Simulation summary

Q: What does r²SCAN give for monoclinic CdZn<sub>2</sub>O<sub>3</sub> (Cc, #9)?
A: The ΔE<sub>f</sub> is -1.46 eV/atom.

Task: estimate the r²SCAN result for Yb2FeH6 (Fm-3m).
Answer: ΔE<sub>f</sub> -0.60 eV/atom

Task: estimate the r²SCAN result for orthorhombic ZnSb<sub>2</sub> (Pbca, #61).
Answer: bulk modulus B 44 GPa

Q: What does Boltzmann equation in r²SCAN+rVV10 give for rhombohedral TlIn<sub>3</sub>Te<sub>5</sub> (R32, #155) (temperature: 300)?
A: The direction-averaged lattice thermal conductivity κ<sub>L</sub> at room temperature from dispersion-corrected r2SCAN is 0.40 W/m-K, the 300 K lattice thermal conductivity (LTC) in the lowest-κ direction from r2SCAN Boltzmann transport calculations is 0.36 W/m-K, the κ<sub>L</sub>,max/κ<sub>L</sub>,min at room temperature (r2SCAN, BTE) is 1.38, the ⟨Γ/ω⟩ (phonon BTE, r2SCAN, 300 K) is 2.25 % and the relative coherence contribution to the lattice thermal conductivity at room temperature (BTE, r2SCAN) is 24.46 %.

Task: estimate the r²SCAN result for monoclinic Ni<sub>2</sub>In<sub>2</sub>GaSnO<sub>8</sub> (Cm, #8) (remark: the magnetic order is undecided).
Answer: largest atom-resolved magnetic moment 1.56 Bohr magnetons, magnetization 0.25 T, magnitude of the spin polarisation of the Fermi-level density of states 72 % and min(E<sub>non</sub>-FM) − E<sub>FM</sub> 3 meV per magnetic atom

Q: What does r²SCAN give for the monoclinic Ge<sub>5</sub>P<sub>6</sub>(201) surface (C2/m, #12)?
A: The surface energy per unit area is 0.23 J m⁻².

Task: estimate the phonons alone in r²SCAN, at 300 K result for ScZr3Be2B6 (P6/mmm) (spin-orbit: if heavy).
Answer: electron-phonon resistivity ρ<sub>e</sub>-ph at room temperature 14.26 μΩ-cm and electron mean free path λ at room temperature (r2SCAN, with any SOC correction) 10.2 nm

Q: What does r²SCAN give for hexagonal Y<sub>2</sub>CuSi<sub>3</sub> (P-6m2, #187)?
A: The shear elastic modulus is 51 GPa and the E is 131 GPa.